r²SCAN run on am-Ga2O3, O atom (neighbours Ga at 1.89 Å (which has 3 O), Ga at 1.91 Å (4 O), Ga at 1.92 Å (4 O); 3.58 Å from the defect) at an O vacancy holding one H (charge 0; as H on metal; the missing O was bonded to 4 Ga; nearest metals Ga at 1.7 Å, Ga at 2.2 Å, Ga at 2.2 Å, Ga at 2.3 Å and Ga at 3.4 Å) (remark: a learned potential made the glass; this form is never the stable one in HSE06) finished: s-orbital spin population in the atom's PAW sphere = 0.010 electrons, p-orbital spin population in the atom's PAW sphere = 0.055 electrons
r²SCAN run on a-In-Zn-O (cation ratio In:Zn = 2:1), In atom (neighbours O at 2.02, 2.04, 2.29, 2.30 and 2.31 Å; nearest metal Zn at 3.11 Å; 5.12 Å from the defect) at an O vacancy with one H 2.7 Å away (charge 0; as H on metal; the missing O was bonded to 3 In; the metals nearest to the vacant site are In at 1.7 Å, Zn at 2.4 Å, In at 2.5 Å, Zn at 2.5 Å and Zn at 3.2 Å) (remark: a learned potential made the glass; the structure isn't a minimum in HSE06; it may ionize in a larger cell; this form is never the stable one in HSE06) finished: s-orbital spin population in the atom's PAW sphere = 0.001 electrons, p-orbital spin population in the atom's PAW sphere = 0.000 electrons, spin-up minus spin-down d occupation in the atom's PAW sphere = 0.000 electrons
HSE06 on r²SCAN geometries run on amorphous mixed oxide of indium, gallium and zinc in the atomic proportions 2:1:1, In atom (neighbours O at 2.08, 2.10, 2.12 and 2.14 Å; nearest metal Ga at 2.99 Å; 1.84 Å from the defect) at an O vacancy with one H 3.4 Å away (charge 0; as H on metal; the missing O was bonded to 3 In and 1 Zn; the metals nearest to the vacant site are Ga at 1.7 Å, In at 1.8 Å, In at 2.3 Å, Zn at 2.9 Å and In at 3.6 Å) (remark: a learned potential made the glass; this form is never the stable one in HSE06) finished: s-orbital spin population in the atom's PAW sphere = 0.021 electrons, p-orbital spin population in the atom's PAW sphere = 0.020 electrons, spin-up minus spin-down d occupation in the atom's PAW sphere = 0.011 electrons
r²SCAN run on a-Ga-Zn-O (cation ratio Ga:Zn = 2:1), Ga atom (neighbours O at 1.83, 1.90, 1.93 and 2.01 Å; nearest metal Ga at 2.88 Å; 1.76 Å from the defect) at an O vacancy (charge +1; the missing O was bonded to 2 Ga and 1 Zn; nearest metals Ga at 1.7 Å, Ga at 1.8 Å, Zn at 2.1 Å, Zn at 3.1 Å and Ga at 3.3 Å) (remark: a learned potential made the glass; this form is never the stable one in HSE06) finished: s-orbital spin population in the atom's PAW sphere = 0.025 electrons, p-orbital spin population in the atom's PAW sphere = 0.033 electrons, spin-up minus spin-down d occupation in the atom's PAW sphere = 0.011 electrons
r²SCAN run on amorphous Ga-Zn oxide (Ga:Zn = 1:5), O atom (neighbours Ga at 1.79 Å (which has 4 O), Zn at 1.89 Å (3 O), Zn at 1.97 Å (4 O); 3.08 Å from the defect) at an O vacancy holding one H (charge 0; as H on metal; the missing O was bonded to 4 Zn; nearest metals Zn at 1.9 Å, Zn at 2.0 Å, Zn at 2.1 Å, Zn at 2.4 Å and Zn at 3.6 Å) (remark: a learned potential made the glass; this form is never the stable one in HSE06) finished: s-orbital spin population in the atom's PAW sphere = 0.005 electrons, p-orbital spin population in the atom's PAW sphere = 0.052 electrons
r²SCAN run on amorphous InGaZnO4 with a low mass density of 5.24 g cm⁻³, In atom (neighbours O at 2.09, 2.12, 2.20, 2.22 and 2.44 Å; nearest metal In at 3.17 Å; 4.61 Å from the defect) at an O vacancy holding one H (charge 0; as H on metal; the missing O was bonded to 2 Ga and 1 Zn; nearest metals Zn at 1.8 Å, Ga at 2.0 Å, Ga at 2.8 Å, Ga at 3.7 Å and Ga at 4.0 Å) (remark: a learned potential made the glass; this form is never the stable one in HSE06) finished: s-orbital spin population in the atom's PAW sphere = 0.002 electrons, p-orbital spin population in the atom's PAW sphere = 0.000 electrons, spin-up minus spin-down d occupation in the atom's PAW sphere = 0.000 electrons
HSE06 on r²SCAN geometries run on a-Ga-Zn-O (cation ratio Ga:Zn = 5:1), O atom (neighbours Ga at 1.90 Å (which has 3 O), Ga at 1.92 Å (4 O), Ga at 1.95 Å (5 O); 6.61 Å from the defect) at an O vacancy (charge +1; the missing O was bonded to 4 Ga; nearest metals Ga at 1.8 Å, Ga at 2.0 Å, Ga at 2.2 Å, Ga at 2.4 Å and Ga at 3.0 Å) (remark: a learned potential made the glass; this form is never the stable one in HSE06) finished: s-orbital spin population in the atom's PAW sphere = 0.011 electrons, p-orbital spin population in the atom's PAW sphere = 0.059 electrons
r²SCAN run on amorphous mixed oxide of indium, gallium and zinc in the atomic proportions 3:1:1, In atom (neighbours O at 2.07, 2.15, 2.21 and 2.34 Å; nearest metal In at 3.02 Å; 2.2 Å from the defect) with the most spin in its sphere at an O vacancy holding one H (charge 0; as H on metal; the missing O was bonded to 1 In and 3 Zn; nearest metals Zn at 2.0 Å, Zn at 2.0 Å, In at 2.2 Å, Zn at 2.8 Å and In at 3.0 Å) (remark: a learned potential made the glass; it may ionize in a larger cell; this form is never the stable one in HSE06) finished: s-orbital spin population in the atom's PAW sphere = 0.072 electrons, p-orbital spin population in the atom's PAW sphere = 0.045 electrons, spin-up minus spin-down d occupation in the atom's PAW sphere = 0.006 electrons
r²SCAN run on amorphous In-Ga-Zn oxide (In:Ga:Zn = 4:2:3), O atom (neighbours Zn at 1.90 Å (which has 4 O), Zn at 1.95 Å (4 O), In at 2.00 Å (4 O); 2.76 Å from the defect) at an O vacancy holding one H (charge 0; as H on metal; the missing O was bonded to 3 In; nearest metals In at 2.0 Å, In at 2.0 Å, In at 2.3 Å, Zn at 2.8 Å and Zn at 3.0 Å) (remark: a learned potential made the glass; it may ionize in a larger cell; this form is never the stable one in HSE06) finished: s-orbital spin population in the atom's PAW sphere = 0.003 electrons, p-orbital spin population in the atom's PAW sphere = 0.067 electrons
LAK on r²SCAN geometries run on amorphous In-Ga-Zn oxide (In:Ga:Zn = 1:1:2), O atom (neighbours Zn at 2.15 Å (which has 4 O), In at 2.15 Å (6 O), In at 2.17 Å (6 O), In at 2.18 Å (4 O); 3.43 Å from the defect) at an O vacancy holding one H (charge 0; as H on metal; the missing O was bonded to 3 In and 1 Zn; nearest metals Zn at 1.9 Å, In at 2.0 Å, In at 2.3 Å, In at 2.6 Å and Zn at 3.7 Å) (remark: a learned potential made the glass; it may ionize in a larger cell; this form is never the stable one in HSE06) finished: s-orbital spin population in the atom's PAW sphere = 0.007 electrons, p-orbital spin population in the atom's PAW sphere = 0.053 electrons
r²SCAN run on a-Ga-Zn-O (cation ratio Ga:Zn = 1:2), Zn atom (neighbours O at 1.88, 1.98 and 2.20 Å; H at 1.94 Å; nearest metal Zn at 2.59 Å; 1.68 Å from the defect) at an O vacancy holding one H (charge 0; as H on metal; the missing O was bonded to 1 Ga and 3 Zn; nearest metals Zn at 1.7 Å, Zn at 2.0 Å, Zn at 2.1 Å, Ga at 2.2 Å and Zn at 3.3 Å) (remark: a learned potential made the glass; this form is never the stable one in HSE06) finished: s-orbital spin population in the atom's PAW sphere = 0.025 electrons, p-orbital spin population in the atom's PAW sphere = 0.029 electrons, spin-up minus spin-down d occupation in the atom's PAW sphere = 0.020 electrons
r²SCAN run on amorphous Ga-Zn oxide (Ga:Zn = 1:1), Ga atom (neighbours O at 1.84, 1.84 and 1.87 Å; nearest metal Ga at 3.02 Å; 2.84 Å from the defect) with the most spin in its sphere at an O vacancy holding one H (charge 0; as H on metal; the missing O was bonded to 2 Ga and 2 Zn; nearest metals Zn at 1.8 Å, Ga at 2.1 Å, Zn at 2.6 Å, Ga at 2.8 Å and Zn at 3.1 Å) (remark: a learned potential made the glass; it may ionize in a larger cell; this form is never the stable one in HSE06) finished: s-orbital spin population in the atom's PAW sphere = 0.121 electrons, p-orbital spin population in the atom's PAW sphere = 0.085 electrons, spin-up minus spin-down d occupation in the atom's PAW sphere = 0.002 electrons